| Crystal | Symmetry | System | Theory | Vacuum work function [eV] |
|---|---|---|---|---|
| Mn2Rh | I4/mmm, #139 | (1 1 0) facet | r2SCAN | 4.43 |
| V3Ru4Si | R-3m, #166 | (11-23) facet | r2SCAN | 4.23 |
| Hf2TaGe2 | P4/mbm | (111) surface | r2SCAN | 4.26 |
| Hf6N5 | C2/m, #12 | (1 3 1) facet | r2SCAN | 2.61 |
| Sc5Ge3 | P63/mcm, #193 | (0001) facet | r2SCAN | 2.63 |
| Nb5N6 | P63/mcm, #193 | (10-12) facet | r2SCAN | 3.35 |
| Zr2Co2In | P4/mbm | (210) surface | r2SCAN | 3.62 |
| Ti3Ge | I-4, #82 | (1 1 0) facet | r2SCAN | 3.74 |
| NiOsO4 | Cmmm, #65 | (0 1 0) facet | r2SCAN | 6.01 |
| CoAlSi | Pnma | (010) surface, no spin | r2SCAN | 4.88 |
| Fe7Co2 | P-3m1 | (01-11) surface | r2SCAN | 3.89 |
| YTaN2 | Pnma, #62 | (0 1 1) facet | r2SCAN | 2.42 |
| hP12-WB2 | P63/mmc | (10-12) surface | r2SCAN | 4.70 |
| Fe4Ni5Zn | Pmmm, #47 | (0 1 5) facet | r2SCAN | 4.87 |
| Ho2Th | Immm, #71 | (0 5 1) facet | r2SCAN | 3.36 |
| PtAs2 | C2/c, #15 | (1 0 0) facet | r2SCAN | 5.12 |
| Ti4ZnSi7 | I-4m2, #119 | (1 1 6) facet | r2SCAN | 4.31 |
| HfCuSiAs | P4/nmm, #129 | (1 1 3) facet | r2SCAN | 4.49 |
| Mn2Fe3 | C2/c | (11-3) surface | r2SCAN | 4.01 |
| AuIn2 | Fm-3m | (331) surface | r2SCAN | 4.23 |
| Sc2IrIn8 | P4/mmm, #123 | (1 0 1) facet | r2SCAN | 4.03 |
| La2Cu6P5 | I4/mmm | (107) surface | r2SCAN | 4.31 |
| Cu3Al | Pmmn | (021) surface | r2SCAN | 4.71 |
| Sc2Ni2Si3 | Cmcm | (041) surface, no spin | r2SCAN | 3.46 |